- Ag2RuBr6 (R-3): optPBE-vdW max. atomic spin moment m_s 1.108 μ_B
- ZnMoF6 (R-3, no. 148): r²SCAN max. atomic spin moment m_s 1.720 μ_B